compound & symmetry & system & method & E_surf [J/m2] \\
\hline
Ba₂O₆PbTi & Fm3̄m & (210)-oriented surface & DFT (r2SCAN) & 0.98 \\